Task: estimate the DFT-r2SCAN result for Al-doped ZnSe (F-43m, 6.9×10²⁰ cm⁻³, 3.12% of Zn sites substituted) (neutral dopant in a -43m configuration, repeated periodically, cell clamped at the dopant-free r2SCAN lattice) (remark: not checked against measurements).
Answer: average first-shell distance around aluminum 2.419 Å, off-centre displacement of aluminum 0.00 Å and ⟨d_NN⟩ of the replaced atom in the pure host 2.454 Å